Calculated properties

[HSE] BaSrPdMg [R3m, No. 160]: formation energy = -0.42 eV/atom
[PBEsol+DMFT] CoTe5 [P2/m], at 1 GPa: largest lasting moment of a d shell in the paramagnet = 0.322 μB, largest instantaneous moment of a d shell = 1.352 μB, mass enhancement of the quasiparticles = 1.265
[GGA-PBEsol] ScGaAl₂N₄ [Cmmm, No. 65], under uniaxial strain of -1.5% in the [100] direction (remark: without LO-TO splitting): highest zone-center phonon = 742 cm-1
[MACE-MPA-0 (machine-learned potential)] BaCa₅Sr₂Ta₄O₁₈ [P-6, No. 174]: bulk modulus = 92 GPa
[r²SCAN] SrMnCuP₂ [I-4m2, No. 119] (remark: not the ground state): density of states within about 0.2 eV of the Fermi level = 0.246 states/eV per atom, spin polarisation near the Fermi level = 90.14 %, largest spin moment on one atom = 3.719 μB
[r²SCAN] NiAu₂Cu [Pmmm, No. 47]: formation energy = 0.04 eV/atom
[r²SCAN] W₇Ir [C2/m, No. 12]: volume = 15.7 Å³/atom
[HSE] BiCuO₄ [Cmmm, No. 65]: lowest optical phonon at the zone centre (negative if imaginary) = -412.3 cm⁻¹
[r²SCAN] Rb₂NaLuF₆ [I4/m, No. 87]: volume = 16.8 Å³/atom
[rev-vdW-DF2] ScAg₂Ga [P4/mmm, No. 123], using the ScPd₂Ga cell parameters: density of states within about 0.2 eV of the Fermi level = 0.416 states/eV per atom, mean Fermi velocity = 5.592 10⁵ m/s
[DFT-LDA] Mg₅ZnO₆ [P-3m1, No. 164] (remark: doubtful: it includes the strain energy of another functional's geometry): formation energy = -2.83 eV/atom
[GGA-PBEsol] NbVW₂ [P4/mmm, No. 123]: bulk modulus = 254 GPa
[r2SCAN-L] CsRb₂Ir₃Te₆ [Cm, No. 8] (remark: doubtful): hole mass (harmonic mean over directions) = 1.234 m_e
[r²SCAN] Sr₂ZnO₂Br₂ [C2/m, No. 12] (remark: without LO-TO splitting): highest zone-center phonon = 696 cm-1
[DFT-LDA] WC-type NbN, 7.5 GPa: density of states within about 0.2 eV of the Fermi level = 0.128 states/eV per atom
[HSE] VGe₂ [I4/mmm, No. 139]: calculated band gap = 0.00 eV
[DD-RSH-CAM] CsKGaCl₅ [Imm2, No. 44]: calculated band gap = 7.35 eV
[HSE] HfIn₂ [P4/mmm, No. 123]: elastic Debye temperature = 193.3 K
[HSE] Ba₄GeP [P4/mmm, No. 123] (remark: doubtful: it includes the strain energy of another functional's geometry): formation energy = -0.74 eV/atom
[PBEsol+DMFT] Hf₂RhZn [P4/mmm, No. 123]: largest lasting moment of a d shell in the paramagnet = 0.068 μB, largest instantaneous moment of a d shell = 1.229 μB, mass enhancement of the quasiparticles = 1.037
[rSCAN] Cd4S2SeTe [I-4]: electron effective mass = 0.11 m_e
[r²SCAN] Y₂CN₂O₂ [P6₃/mmc, No. 194], under uniaxial strain of +0.75% in the [0001] direction: energy relative to the unstrained cell = 0.471 meV/atom, uniaxial stress, positive in tension = 1.448 GPa
[GGA-PBEsol] Ta₂RuRh [Fm-3m, No. 225] (remark: doubtful: the cell is unstable against strain in DFT): elastic constant C11 = 123.0 GPa, elastic constant C12 = 331.1 GPa, elastic constant C44 = 70.66 GPa
[HSE] Al6PAs3Sb2 [P3m1], on the lattice of Ga6PAs3Sb2: calculated band gap = 1.19 eV